DFT results

At the r²SCAN+rVV10 level, Mn at the As position in As<sub>2</sub>Se<sub>3</sub> (space group C2/m) (Wyckoff position 4i, 6-fold coordinated by Se, average bond length 2.68 Å) (remark: this charge state isn't settled) shows a d<sub>min</sub>(Mn–Se), q = -3 of 2.63 angstrom and an off-center distance of the Mn dopant, charge state -3 of 0.18 angstrom.